Calculations on vanadium (V, which isn't a vacancy) on Ga's site in InGaZnO4 (space group P2/m) (Ga and Zn ordered in rows, charge 0, spin 1, about Cs symmetry, nucleus: In with 6 O at 2.15 to 2.21 Å, 3.63 Å from the atom with the most spin, mean of 2 alike) with DFT-HSE06 (remark: the isotropic part lacks core polarization) yield a ¹¹⁵In HFC tensor principal value closest to zero of 24.6 MHz, an intermediate-magnitude principal value of the ¹¹⁵In hyperfine tensor of 24.8 MHz and a largest-magnitude principal value of the ¹¹⁵In hyperfine tensor of 27.7 MHz.
Calculations on Sn on In's site next to Zn on In's site in bixbyite In2O3 (space group Ia-3) (charge +1, spin 1/2, on the In site with 6 O at a mean 2.19 Å and the In site with 6 O at a mean 2.19 Å, about C1 symmetry, nucleus: In with 6 O at 2.15 to 2.27 Å, 2.27 Å from the atom with the most spin) with DFT-HSE06 (remark: a lower, rearranged state exists; the isotropic part lacks core polarization) yield a ¹¹⁵In HFC tensor principal value closest to zero of -54.6 MHz, an intermediate-magnitude principal value of the ¹¹⁵In hyperfine tensor of -56.6 MHz and a largest-magnitude principal value of the ¹¹⁵In hyperfine tensor of -61.3 MHz.